First-principles data

formula & space group & theory & result & experimental value \\
\hline
Ag2Ni4Mn3Fe(PO4)6 & C2 & r²SCAN+U & density 4.75 g/cm³; energy above competing phases 7 meV/atom & - \\
WSe2 & C2/m & r²SCAN+rVV10 & density 8.87 g/cm³; energy above competing phases 96 meV/atom; cohesive energy 5.12 eV/atom; states at Fermi level 0.14 per eV per atom & WSe2 (P63/mmc): cohesive energy = 5.13 eV per atom (heats of formation); WSe2 (hexagonal, P63/mmc): density = 9 g/cm³ \\
Os4AlSi3 & P4/mmm & DFT (PBEsol) & density 14.13 g/cm³; energy above competing phases 17 meV/atom; states at Fermi level 0.30 per eV per atom & - \\
LiCa2Si & Fm-3m & DFT (r2SCAN) & density 1.98 g/cm³; energy above competing phases 83 meV/atom; states at Fermi level 0.44 per eV per atom & - \\
GeAsPo3 & P2_1/m & DFT (r2SCAN) & density 8.10 g/cm³; energy above competing phases 165 meV/atom; cohesive energy 2.53 eV/atom; states at Fermi level 0.43 per eV per atom & - \\
Y3NS & C2/m & DFT (PBEsol) & density 5.05 g/cm³; energy above competing phases 36 meV/atom; states at Fermi level 0.43 per eV per atom & - \\
Rb2HgZn2GeTe6 & P2_1 & r²SCAN+rVV10 & density 5.41 g/cm³; energy above competing phases 105 meV/atom; cohesive energy 2.57 eV/atom & - \\
TiTa2W3RuOs2Sn & P4/nmm & DFT (r2SCAN) & density 16.28 g/cm³; energy above competing phases 35 meV/atom; cohesive energy 7.35 eV/atom; states at Fermi level 0.35 per eV per atom & - \\
CaY3C6 & R3c & DFT (r2SCAN) & density 4.38 g/cm³; energy above competing phases 103 meV/atom; cohesive energy 6.33 eV/atom; states at Fermi level 0.39 per eV per atom & - \\
monoclinic CuO & - & r²SCAN+U & density 6.22 g/cm³; energy above competing phases 9 meV/atom & density = 6.4 g/cm³ (293 to 298 K) \\
ZrN & P6_3/mmc & DFT (r2SCAN) & density 7.24 g/cm³; energy above competing phases -91 meV/atom; states at Fermi level 0.10 per eV per atom & ZrN (rocksalt, Fm-3m): density = 7.3 g/cm³ (X-ray density) \\
Ga2Te5 & Cmc2_1 & r²SCAN+rVV10 & density 5.70 g/cm³; energy above competing phases 8 meV/atom; cohesive energy 2.93 eV/atom & Ga2Te5 (tetragonal, I4/m): density = 5.85 g/cm³ (single crystal, directly measured density) \\
Ag4WO5 & I-4 & r²SCAN+U & density 6.82 g/cm³; energy above competing phases 48 meV/atom & - \\
TiGaSi & Cmcm & DFT (r2SCAN) & density 5.38 g/cm³; energy above competing phases 27 meV/atom; states at Fermi level 0.50 per eV per atom & - \\
Ac2Hf2O5S2 & I4/mmm & DFT (r2SCAN) & density 7.71 g/cm³; energy above competing phases 5 meV/atom; cohesive energy 7.05 eV/atom & - \\
V5WSi2 & P-4 & DFT (r2SCAN) & density 7.55 g/cm³; energy above competing phases 124 meV/atom; cohesive energy 5.44 eV/atom; states at Fermi level 0.70 per eV per atom & - \\